| formula | system | method | remark | nearest-neighbor distance from the molecule's Hf to surface Si [angstrom] | nearest-neighbor distance from the molecule's Cl to surface Ti [angstrom] | minimum Hf(molecule)–O(inhibitor) distance [angstrom] | elevation of the precursor's Hf above the highest non-hydrogen atom of the undisturbed layer [angstrom] | net Bader charge of the adsorbed molecule [e] |
|---|---|---|---|---|---|---|---|---|
| clean C54-TiSi2(001) surface | HfCl4 adsorbed on a full inhibitor layer of butanal (bound by butanal → C4H7O* + H*; 3.8 per nm²), less one molecule per cell,, 1.57 nm² cell | r²SCAN+rVV10 | the inhibitors move aside, over an unknown barrier; the slab has a lower form | 2.82 | 2.40 | 2.08 | -2.3 | -0.35 |